First-principles data

We ran PET-OMat-S (machine-learned potential) on orthorhombic In3GaPAs3 (space group Pmm2, #25) (-1.5% [100] uniaxial strain) and found that its V/N is 27.2 Å3/atom.
When tetragonal Cs2ClBr (space group P4/mmm, #123) ((001) plane strained biaxially by +2.4%) is calculated with DFT (LDA), the V/N is 35.0 Å3/atom.
When orthorhombic tin silicide (SnSi7) (space group Pmm2, #25) (pressure: 2 GPa) is calculated with WC, the V/N is 21.1 Å3/atom.
We ran PET-OMat-S (machine-learned potential) on In4Al2As3Sb3 (space group Cm) and found that its V/N is 30.7 Å3/atom.
We ran DFT (PBEsol) on CsTlCl3 (space group Fm-3m) (+2% uniaxial strain along [110]) and found that its V/N is 33.7 Å3/atom.
We ran PET-OMat-S (machine-learned potential) on orthorhombic magnesium tin tantalum oxide (MgSnTa2O8) (space group Amm2, #38) ((010) plane strained biaxially by +1%) and found that its V/N is 14.3 Å3/atom.
When Sc4In3N7 (space group R-3m) (R-3m order with 43% unlike pairs) is calculated with vdW-DF, the V/N is 12.6 Å3/atom.
We ran PBE+D3(BJ) on SbB7N8 (space group Cm) (-1.5% uniaxial strain along [010]) and found that its V/N is 11.2 Å3/atom.